* Ge2 Hf3 [P4/mbm], Ag incorporated on the Hf sublattice (4-fold site), 1 in 18: GGA-PBEsol electronic DOS in a window of about ±0.4 eV centered on the Fermi energy 0.571 states/eV per atom
* Al7 Hf3 Pd2 [C2/m], neutral Hf vacancy (16-fold site), 36-atom cell: r2SCAN meta-GGA electronic DOS in a window of about ±0.4 eV centered on the Fermi energy 0.298 states/eV per atom
* ordered Sr1.5Ca0.5Zn [P4/mmm], neutral Ca vacancy, 24-atom cell: HSE06 hybrid DFT electronic DOS in a window of about ±0.4 eV centered on the Fermi energy 0.731 states/eV per atom
* In2 Pt3 [P6_3/mmc], Ag incorporated on the In sublattice (site 2 of 3), 1 in 16: GGA-PBEsol electronic DOS in a window of about ±0.4 eV centered on the Fermi energy 0.365 states/eV per atom
* Mg4AgIn5 [P4/mmm], neutral In vacancy (site 3 of 3), 40-atom cell: r2SCAN meta-GGA electronic DOS in a window of about ±0.4 eV centered on the Fermi energy 0.372 states/eV per atom
* TiPt2S2Se4 [P-3m1]: HSE06+D3(BJ) electronic DOS in a window of about ±0.4 eV centered on the Fermi energy 0.195 states/eV per atom
* Ag5 Au3 Pd1 Sn3 [P3m1]: WC electronic DOS in a window of about ±0.4 eV centered on the Fermi energy 0.339 states/eV per atom
* Co4InO8 [F-43m]: GGA-PBEsol electronic DOS in a window of about ±0.4 eV centered on the Fermi energy 0.860 states/eV per atom, spin polarization near the Fermi level -30.33 %, arithmetic mean of the Voigt and Reuss shear moduli 47.69 GPa, modulus of elasticity (Hill average) 130.3 GPa, elastic stiffness constant C11 200.0 GPa, elastic stiffness constant C12 143.2 GPa
* Nb1 Ti2 Zn1 [I4/mmm]: GGA-PBEsol electronic DOS in a window of about ±0.4 eV centered on the Fermi energy 1.027 states/eV per atom
* Ca5 Mg1 [P-6m2], Ag incorporated on the Mg sublattice, 1 in 4: HSE06 hybrid DFT electronic DOS in a window of about ±0.4 eV centered on the Fermi energy 0.872 states/eV per atom
* ordered Hf2Ge0.5Si0.5 [I422], neutral Ge-on-Si antisite, 24-atom cell: vdW-DF-C09 electronic DOS in a window of about ±0.4 eV centered on the Fermi energy 0.451 states/eV per atom
* Fe4 Li1 P4 U1 [Cmmm], S incorporated on the P sublattice (site 1 of 2), 8.33% S: HISS electronic DOS in a window of about ±0.4 eV centered on the Fermi energy 0.286 states/eV per atom